Simulation summary

β-Ga₂O₃ (space group No. 12), Ca_Ga-V_Ga, on the Ga site with 4 O neighbours at a mean 1.84 Å and the Ga site with 6 O neighbours at a mean 2.00 Å, net spin 0 μB at charge -2 and 1 μB at charge -3, in a metastable form at charge -2 by DD-r2SCAN (remark: one charge is never the lowest (negative U); may be a broken-symmetry spin state; the pair isn't bound at some charges; an unsure charge correction) => mass-weighted displacement ΔQ between the charge states (-2/-3) 2.55 amu^½ Å, largest displacement of an atom between the charge states (-2/-3) 0.15 Å
alpha-Al2O3 (space group R-3c), Si on Al's site next to interstitial H, net spin 1 μB at charge -1 and 0 μB at charge -2, in a metastable form at charge -2 by DD-r2SCAN => mass-weighted displacement ΔQ between the charge states (-1/-2) 1.68 amu^½ Å, largest displacement of an atom between the charge states (-1/-2) 0.15 Å
oxygen interstitial near the heterointerface of an amorphous HfO₂ film on amorphous InGaZnO₄, 1.1 Å into the amorphous HfO2 from interface 2, bonded to 1 Hf + 1 O + 1 Zn at charge +2, bonded to 3 Hf at charge -2 by HSE06 hybrid DFT (remark: one site in one model; its depth differs with its charge; this method missed its lab check; includes rebonding) => mass-weighted displacement ΔQ between the charge states (+2/0) 20.4 amu^½ Å
wurtzite AlN (space group No. 186), Alᵢ, net spin 0 μB at charge +1 and 1 μB at charge 0 by HSE06 hybrid DFT => mass-weighted displacement ΔQ between the charge states (+1/0) 2.41 amu^½ Å, largest displacement of an atom between the charge states (+1/0) 0.33 Å
β-N₄Si₃, C_Si-V_N, on the N site with 3 Si neighbours at a mean 1.74 Å, net spin 1 μB at charge -2 and 0 μB at charge -3, in a metastable form at charge -2 by DD-r2SCAN (remark: it has rearranged away from the named sites; the same atoms are lower as another defect) => mass-weighted displacement ΔQ between the charge states (-2/-3) 1.73 amu^½ Å, largest displacement of an atom between the charge states (-2/-3) 0.26 Å
3C-CSi (space group No. 216), W_Si, net spin 0 μB at charge +2 and 1 μB at charge +1 by HISS => mass-weighted displacement ΔQ between the charge states (+2/+1) 0.61 amu^½ Å, largest displacement of an atom between the charge states (+2/+1) 0.05 Å
zinc-blende GaAs (space group F-43m), Cl on As's site, net spin 1 μB at charge +1 and 0 μB at charge 0 by r2SCAN meta-GGA (remark: one charge is never the lowest (negative U)) => mass-weighted displacement ΔQ between the charge states (+1/0) 13.50 amu^½ Å, largest displacement of an atom between the charge states (+1/0) 0.92 Å
interstitial O near the interface of Hf0.5Zr0.5O2/SiO2 on Si(001), 0.9 Å into the amorphous SiO2 from interface 1, the upper (001) face of Si against SiO2, bonded to 2 Si at charge +1, bonded to 2 Si at charge -2 by HSE06 hybrid DFT (remark: one site in one model; one charge is only metastable; its rebonding leaves an atom further out short of a bond; the defect moves or rebonds away from this site; not converged with the cell's size; its depth differs with its charge; this method missed its lab check; includes rebonding) => mass-weighted displacement ΔQ between the charge states (+1/-2) 24.5 amu^½ Å